According to r2SCAN meta-GGA, NiSn₂Y₃ (#62) has an yttrium 4d occupation number per atom of 2.0, a centroid of the occupied Y 4d PDOS (E_F = 0) of -1.93 eV, a nickel 3d occupation number per atom of 8.9, a centroid of the occupied Ni 3d PDOS (E_F = 0) of -1.81 eV, a tin 5s occupation number per atom of 1.3 and a centroid of the occupied Sn 5s PDOS (E_F = 0) of -7.68 eV.
At the r²SCAN+U level, Cs₃I₉NaPu₂ (#12) shows a cesium 5p occupation number per atom of 6.0, a centroid of the occupied Cs 5p PDOS (E_F = 0) of -9.99 eV, a plutonium 6d occupation number per atom of 1.8, a plutonium 5f occupation number per atom of 5.6, a centroid of the occupied Pu 5f PDOS (E_F = 0) of -1.35 eV and an iodine 5p occupation number per atom of 5.5.
At the r2SCAN meta-GGA level, O₁₀PaTa₃ (#70) shows an oxygen 2p occupation number per atom of 4.8 and an occupied O 2p band centre relative to the VBM of -2.42 eV.
At the r2SCAN meta-GGA level, Y3CuAl3Ge2 (P-62m) shows a germanium 4s occupation number per atom of 1.3, a centroid of the occupied Ge 4s PDOS (E_F = 0) of -9.00 eV, a germanium 4p occupation number per atom of 3.0 and a centroid of the occupied Ge 4p PDOS (E_F = 0) of -2.92 eV.